First-principles data

Crystal	Space group	Theory	Result
RbLuHf2O6	Pmc2_1, No. 26	r²SCAN	cell volume per atom 13.2 Å3/atom
cubic BAs	F-43m	r2SCAN, on the structure from r2SCAN	high-frequency dielectric constant calculated with r2SCAN 9.32
CsMnVF6	Imma, No. 74	r2SCAN+U	maximum local magnetic moment 4.21 μ_B; spontaneous magnetization 0.00 T; ferromagnetic stabilization energy relative to the lowest competing magnetic order -4 meV per magnetic atom
Mn2VSe3	P6_3/mcm, No. 193	HSE	calculated Eg^dir 3.01 eV
La2NiNpO6	P2_1/c, No. 14	r²SCAN	cell volume per atom 14.1 Å3/atom
MgIrSb	F-43m, No. 216	r²SCAN	cell volume per atom 20.0 Å3/atom
KAcTc2O6	Fm-3m	r2SCAN+rVV10	E_f -2.38 eV per atom
HfCl2	Pnma, No. 62	HSE	calculated VBM–CBM gap 1.31 eV